Computed values

In-Zn-O in the amorphous phase (In:Zn at. ratio 5:1), In atom (with a share of the trapped electrons; neighbours O at 2.11, 2.17, 2.17 and 2.62 Å; nearest metal In at 2.78 Å; 3.29 Å from the defect) at interstitial H (charge -1; as a hydroxyl; nearest metals In at 2.7 Å, In at 2.7 Å, In at 2.9 Å, In at 3.3 Å and In at 3.3 Å) by LAK ΔSCF on r²SCAN geometries (remark: not checked against measurements; a learned potential made the glass; metals trap two of the electrons, and in HSE06 such forms are almost never as stable as charge +1; includes a lasting rearrangement of the glass; without the cell's charged background, about 0.2 eV higher per unit of positive charge) → core-electron binding energy shift ΔCEBE of In 3d from the In mean in the defect-free film -0.36 eV